C14H12O4 (P-1) | r2SCAN+rVV10 | bulk modulus B_0 20 GPa
rhombohedral Sn₃SrBr₈ (R3̄m) | r2SCAN+rVV10 | mean Bader atomic volume of strontium 19.4 Å³ | mean Bader atomic volume of tin 23.8 Å³ | mean Bader atomic volume of bromine 39.6 Å³
triclinic BaCrB₂O₆ (P1̄) | r2SCAN+U shifted to the HSE06 gap | computed onset energy in excess of the band gap E_g 0.13 eV | absorption threshold for vertical transitions at α = 10 μm⁻¹ 1.93 eV | ideal solar cell efficiency η (thickness L = 0.5 μm, direct absorption) 22.9 %
Sr2Ag3Ga2 (Cmcm) | r²SCAN | cell volume per atom 24 Å3/atom
hexagonal Al₃CuIr₂Sc₃ (P6̄2m) | r²SCAN | average net Bader charge per Sc atom 1.59 e | average net Bader charge per Ir atom -2.99 e | average net Bader charge per Cu atom -2.74 e | average net Bader charge per Al atom 1.31 e
monoclinic ZrPO₄F (C2/c) | r²SCAN | number of 4d electrons per zirconium atom in filled states 1.6 | occupied Zr 4d band centre relative to the VBM -3.97 eV | number of 3p electrons per phosphorus atom in filled states 1.0 | occupied P 3p band centre relative to the VBM -4.81 eV | number of 2p electrons per oxygen atom in filled states 5.0 | occupied O 2p band centre relative to the VBM -2.45 eV
rhombohedral Y₈SiTe₄S₃ (R3̄m) | r2SCAN+rVV10 | resistivity–mean free path product along the worst axis 56.0 ×10⁻¹⁶ Ω m²
Rb3AuCl6 (P21/c) | r2SCAN+rVV10 | mean Bader atomic volume of rubidium 27.8 Å³ | mean Bader atomic volume of gold 19.3 Å³ | mean Bader atomic volume of chlorine 32.8 Å³
monoclinic RuPrSi₂ (P2₁/m) | r²SCAN | number of 5d electrons per praseodymium atom in filled states 2.3 | occupied Pr 5d band center relative to the Fermi level -2.53 eV | number of 4d electrons per ruthenium atom in filled states 7.5 | occupied Ru 4d band center relative to the Fermi level -2.73 eV | number of 3p electrons per silicon atom in filled states 2.7 | occupied Si 3p band center relative to the Fermi level -3.43 eV
tetragonal MgRb₂GeTe₄ (I4̄2m) | r2SCAN+rVV10 | cell volume per atom 35 Å3/atom
cubic BaLiCl₃ (Pm3̄m) | HSE06 | computed energy gap 5.6 eV
trigonal EuLi₂SiO₄ (P3₁21) | r²SCAN | mean Bader atomic volume of lithium 3.0 Å³ | mean Bader atomic volume of europium 18.1 Å³ | mean Bader atomic volume of silicon 2.8 Å³ | mean Bader atomic volume of oxygen 15.7 Å³
monoclinic Cu₃SrBa₂F₁₄ (C2/c) | r²SCAN | conduction-band effective mass 15.00 mₑ
orthorhombic Sn₃InMg₄ (Pmmm) | r²SCAN | number of 5p electrons per tin atom in filled states 3.3 | occupied Sn 5p band center relative to the Fermi level -3.03 eV
tetragonal Ga₄Pt₅Pd₄ (I4/m) | r²SCAN | reflectance at 450 nm 52 % | reflectance at 550 nm 58 % | reflectance at 633 nm 60 % | reflectance at 650 nm 61 %
Zn3Ta2O8 (C2/c) | r2SCAN shifted to the HSE06 gap | refractive index (589 nm, 44° from c) 2.01 | real part of the refractive index at 589 nm with the electric field 18° off the a axis 2.03 | refractive index n_b at 589 nm 2.04